Calculated properties

1. Pb$_4$Ge$_3$Sn in Cmm2, No. 35, biaxially strained by +2% in the (100) plane: r²SCAN calculated band gap 0.00 eV